Simulation summary

With r²SCAN, we obtain for InNi$_4$Mg$_3$ (space group P4/mmm, tetragonal) a wavelength at the reflectance minimum of 420 nm and a reflectance R(λ$_{dip}$) of 39 %.
With r²SCAN, we obtain for RhIrZn6 (space group Pmm2) a CIE 1976 lightness of 80, a CIELAB a* (+ red, − green) of 0.00, a CIELAB b* of 4 and a chroma C* of 4.
Calculations on LiYbC$_2$N$_4$ (space group Pbcn, orthorhombic) with r²SCAN yield a magnetization M of 0.12 Bohr magnetons per atom.
With r²SCAN, we obtain for skutterudite Os$_4$LaAs$_{12}$ a ⟨V$_{Bader}$⟩(La) of 20.7 Å³, a ⟨V$_{Bader}$⟩(Os) of 18.2 Å³ and a ⟨V$_{Bader}$⟩(As) of 18.5 Å³.